Simulation summary

* an O vacancy with added 2 H near the interface of monoclinic HfO2(001) on amorphous SiO2, 0.5 Å into the monoclinic HfO2 from interface 2: DFT (r2SCAN) (remark: one site in one model; shallow levels aren't counted; the passivant doesn't stay bonded at the defect; a nearby site is lower; a lower state of another sort isn't counted; includes a wider rearrangement of the stack) stable charge state (E_F at VBM of monoclinic HfO₂) 4 e, stable charge state at E_F = E_CBM of monoclinic HfO₂ 0.00 e